hybrid DFT (HSE06) predicts that an O vacancy near the interface of orthorhombic HfO2(100) on amorphous SiO2 (0.3 Å into the orthorhombic HfO2 from interface 2, at a site bonded to 2 Hf + 1 Si) (remark: one site in one model; this method missed its lab check) has an A_iso(29Si) of the atom with the highest spin population, q = +1 of -577.8 MHz.

hybrid DFT (HSE06) predicts that a Si vacancy near the Si(001)/pseudomorphic Ge interface (7.5 Å from interface 1 into the Si, bonded to 4 Si atoms) (remark: one site in one model; this method missed its lab check) has an A_iso(29Si) of the atom with the highest spin population, q = -1 of -368.3 MHz.

hybrid DFT (HSE06) predicts that an O vacancy with 2 H atoms added near the interface between orthorhombic Hf0.5Zr0.5O2(100) and amorphous SiO2 (depth in a-SiO2 = 5.7 Å, relative to interface 1) (remark: one site in one model; the passivant doesn't stay bonded at the defect; this method missed its lab check) has an A_iso(29Si) of the atom with the highest spin population, q = +3 of -1213.4 MHz.

hybrid DFT (HSE06) gives an O vacancy near the interface of Si2N2O on Si(001) (0.3 Å into the amorphous Si2N2O from interface 1, at a site bonded to 2 Si) (remark: one site in one model; the carrier is trapped on other atoms nearby; this method missed its lab check) an A_iso(29Si) of the atom with the highest spin population, q = +1 of -53.3 MHz.

hybrid DFT (HSE06) gives F at an O vacancy near the interface of a HfO2/SiO2 stack on Si(001) (0.1 Å into the amorphous SiO2 from interface 1, the upper (001) face of silicon against SiO2) (remark: one site in one model; this method missed its lab check) an A_iso(29Si) of the atom with the highest spin population, q = 0 of -397.3 MHz.

hybrid DFT (HSE06) gives Si_i near the SiO2/Si3N4 interface (d = 6.6 Å from interface 2 into the a-Si3N4, bonded to 4 N (charge +4), bonded to 1 H, 2 N and 1 Si (charge -2)) (remark: one site in one model; its rebonding leaves an atom further out short of a bond; the defect moves or rebonds away from this site; this method missed its lab check) an A_iso(29Si) of the atom with the highest spin population, q = +1 of -944.7 MHz.

hybrid DFT (HSE06) gives substitutional B on the Si site with added H near the SiO2/Si(001) interface (7.8 Å deep in Si, measured from interface 1) (remark: one site in one model; this method missed its lab check) an A_iso(29Si) of the atom with the highest spin population, q = -1 of -152.5 MHz.

hybrid DFT (HSE06) predicts that an O vacancy in the near-interface region of the SiO2/4H-SiC stack with polar interfaces, model 3 (a-SiO2, 3.2 Å from interface 1 with the Si-terminated (0001) face of 4H-SiC, 2-Si-bonded site) (remark: one site in one model; this method missed its lab check) has an A_iso(29Si) of the atom with the highest spin population, q = -1 of -981.9 MHz.

hybrid DFT (HSE06) predicts that a V_Ge center in the near-interface region of SiO2-on-Si0.75Ge0.25(110) with Si0.75Ge0.25 strained in plane to Si (depth 2.8 Å in Si0.75Ge0.25 from interface 1, 4 Si nearest neighbours) (remark: one site in one model; this method missed its lab check) has an A_iso(29Si) of the atom with the highest spin population, q = +1 of -266.8 MHz.

HSE06+D3(BJ) predicts that an O vacancy near the interface of amorphous SiO2 on single-layer MoS2 (interface 1, depth 5.1 Å into a-SiO2, 2 silicon neighbors) (remark: one site in one model; this method missed its lab check) has an A_iso(29Si) of the atom with the highest spin population, q = +1 of -992.0 MHz.